{"formula": "perovskite cell of 8 SrTiO₃ units with 2 of its titanium atoms replaced by tin", "case": "one quasi-random cell, stress-free", "xc": "r2SCAN+rVV10", "remark": "not checked against measurements", "energy of formation from the perovskites, 0.75 SrTiO₃ + 0.25 SrSnO₃ [meV per formula unit]": 28.7}